Simulation summary

| Formula | Case | Theory | Remark | log10 of net reaction events per site per second at 150 °C, disregarding competing reactions | log10 of net reaction events per site per second at 250 °C, disregarding competing reactions | log10 of net reaction events per site per second at 350 °C, disregarding competing reactions | log10 of net reaction events per site per second at 450 °C, disregarding competing reactions |
|---|---|---|---|---|---|---|---|
| β-Si3N4(0001) with 6.0 OH and 6.0 NH per nm², carrying the product of O-H* + Ru(PhEt)(Et-chd) → O-Ru(PhEt)(Et-chd·H)* | reaction Ru(PhEt)(Et-chd·H)* + H2 → Ru(Et-chd·H)(H2)* + PhEt (with further changes of bonds), 1.50 nm² cell, gas at 10 Pa | transition-state theory on optB88-vdW//r2SCAN+rVV10 | not checked against measurements; a lower path may exist; from a constrained structure, not a true saddle; other bonds change too; the ligand could probably leave far faster unaided; the slab has a lower form; with estimated vibrations | -8.0 | -5.9 | -4.5 | -3.5 |